Crystal, Case, Theory, Remark, Result
α-cristobalite SiO2(101) with 4.9 single silanols per nm², "band of the bend of OH bonded to Si (the highest in wavenumber of 6 such; one mode per cell) at the reacting site before the step Si-O-H* + HfCl4 → Si-O-HfCl3* + HCl (earlier: SiCl4 binds at O-H and loses Cl as HCl, then H2O replaces the grafted group's Cl with OH, releasing HCl (three times)), 1.6 nm² cell", rev-vdW-DF2, not checked against measurements, IR intensity per cell from the dynamic dipole normal to the surface 8.6 km/mol
a-InGaZnO₄ with 6.9 surface OH sites per nm², "band of the O-H stretch of OH bonded to two Zn (one mode per cell) at the reacting site before the step O-H* + AlMe3 → O-AlMe2* + CH4, 1.2 nm² supercell", DFT-PBEsol, "not checked against measurements; one small patch, and a learned potential made the glass; rough, from few k-points", IR intensity per cell summed over both in-plane directions 88 km/mol